At the HSE03 level, Fe3Pt2Ni2 in P-1 (remark: doubtful: the cells may be in different spin or electronic states, so their differences needn't come from the stated change) shows a net magnetic moment μ of 1.69 μB/atom.

According to DFT (PBEsol), the (110) facet of GaIrFeTi in F-43m (4.2 Å thick layer) has a net magnetic moment μ of 0.29 μB/atom.

According to DFT (r2SCAN), the (010) facet of VZnO3 in Cmcm (10.2 Å thick layer) has a net magnetic moment μ of 0.20 μB/atom.

At the DFT (PBEsol) level, a slab cut parallel to the (111) plane of VK2Br6 (about 12 Å thick, orientation given in the ordered crystal's axes, with silver in place of the outermost potassium) shows a net magnetic moment μ of 0.11 μB/atom.

At the DFT (PBEsol) level, a slab cut parallel to the (0001) plane of SnGa2Mn2 (film thickness ~15 Å, plane indexed on the ordered lattice) shows a net magnetic moment μ of 0.98 μB/atom.

At the DFT (r2SCAN) level, the (110) facet of Al3Mn4Ta in P4/mmm (8.5 Å thick layer) shows a net magnetic moment μ of 1.42 μB/atom.

According to DFT (PBEsol), TlFeO3 in R-3 (remark: not the ground state) has a net magnetic moment μ of 0.46 μB/atom.

At the DFT (PBEsol) level, the (001) facet of NiPt2 in I4/mmm (16.5 Å thick layer) shows a net magnetic moment μ of 0.50 μB/atom.

According to r2SCAN+rVV10, WVNbTaTe8 in Cm has a net magnetic moment μ of 0.16 μB/atom.

According to optB86b-vdW+U, NiBa2N2 in I4/mmm has a net magnetic moment μ of 0.40 μB/atom.

At the DFT (r2SCAN) level, the (001) facet of Ti2TaO6 in P4_2/mnm (4.5 Å thick layer) shows a net magnetic moment μ of 0.11 μB/atom.

According to DFT-LDA, Co2MnScC in P4/mmm has a net magnetic moment μ of 0.37 μB/atom.

According to DFT (r2SCAN), a slab cut parallel to the (100) plane of NiCuO2 (film thickness ~7 Å, plane indexed on the ordered lattice) has a net magnetic moment μ of 0.49 μB/atom.

At the DFT (PBEsol) level, Mn3Si in Pmmn (remark: doubtful) shows a net magnetic moment μ of 0.12 μB/atom.

According to hybrid DFT (HSE06), the (11-20) facet of NiRu3Mo2 in P-6m2 (6.8 Å thick layer) has a net magnetic moment μ of 0.22 μB/atom.

At the DFT (r2SCAN) level, CuCeOTe in P4/nmm shows a net magnetic moment μ of 0.25 μB/atom.

According to DFT (PBEsol), orthorhombic CoLa2O4 has a net magnetic moment μ of 0.23 μB/atom.

According to DFT (r2SCAN), the (110) surface of CrTiZrN3 in I4mm (4.3 Å film) has a net magnetic moment μ of 0.48 μB/atom.

At the DFT-LDA level, the (100) facet of SnFe2U2 in P4/mbm (7.2 Å thick layer) shows a net magnetic moment μ of 0.23 μB/atom.

According to DFT (PBEsol), the (010) facet of NiFe5 in C2/m (3.6 Å thick layer) (remark: not the ground state) has a net magnetic moment μ of 2.40 μB/atom.

According to DFT (PBEsol), the (100) facet of CoGdSi3 in I4mm (6.0 Å thick layer) has a net magnetic moment μ of 1.40 μB/atom.

At the r2SCAN+D3(BJ) level, an ultrathin sheet of VZrHfS6 in P312 (2 ML) shows a net magnetic moment μ of 0.11 μB/atom.

According to hybrid DFT (HSE06), Sr2UAg2S5 in C2/m has a net magnetic moment μ of 0.20 μB/atom.

According to vdW-DF-cx+U+SOC, Mg3NiO4 in Cmmm has a net magnetic moment μ of 0.25 μB/atom.

At the HSE03 level, the (110) surface of MnRhNiGa in F-43m (4.2 Å film) shows a net magnetic moment μ of 1.35 μB/atom.

At the DFT (PBEsol) level, xenotime-type DyAsO4 shows a net magnetic moment μ of 0.83 μB/atom.

According to DFT (PBEsol), In5AlMn6Zr in P-6m2 has a net magnetic moment μ of 1.02 μB/atom.

According to DFT (r2SCAN), a (100) film of CoPt2Ni4 (about 8 Å thick (on the ordered crystal's own axes), with Pd for the outermost Pt) has a net magnetic moment μ of 0.87 μB/atom.

According to DFT (PBEsol), AuPd6Fe2 in Fmmm has a net magnetic moment μ of 0.89 μB/atom.

According to r2SCAN+D3(BJ), the (100) facet of RhCs4O4 in I4/m (8.6 Å thick layer) (remark: not the ground state) has a net magnetic moment μ of 0.33 μB/atom.

At the rVV10 level, NiTa2S4 in P-3m1 shows a net magnetic moment μ of 0.09 μB/atom.

At the MS-B86bl level, the (11-20) surface of UHg2 in P6/mmm (10.1 Å film) shows a net magnetic moment μ of 1.11 μB/atom.